crystal & case & method & remark & activation barrier from the separately adsorbed reactants [eV] \\
\hline
cyclo[C(CHC)CHCCHCHCH]* + O* → cyclo[C(CHC)CCCHCHCH]* + OH* on Ru(10-11) & - & RPBE//rev-vdW-DF2 & the barrier may be too low, as DFT didn't follow the whole path & 1.71 \\
boron-assisted abstraction MoO2F2* + B* → MoO2F* + BF* on Mo(110) precovered with 23.2 B per nm² & surface cell area 1.12 nm² & rev-vdW-DF2 & this method missed its lab check on clean surfaces' barriers & 0.50 \\